LaYH4 in P4/mmm, m/n superlattice, m = 1, n = 1 by r²SCAN+SOC -> density of states within about 0.4 eV of the Fermi level 0.266 states/eV per atom, Drude plasma energy (mean over directions) 3.988 eV, Drude plasma energy (in the basal plane) 3.965 eV, Drude plasma energy (along c) 4.035 eV, resistivity times mean free path, ρλ (mean over directions) 17.45 10⁻¹⁶ Ω m², resistivity times mean free path, ρλ (in the basal plane) 17.23 10⁻¹⁶ Ω m²
Ge2Si5C in Amm2 by PBEsol+SOC -> density of states within about 0.4 eV of the Fermi level 0.110 states/eV per atom